- ordered Mg0.25Cd0.75S0.25Te0.75 (space group R3m, #160): B3LYP calculated energy band gap 1.7 eV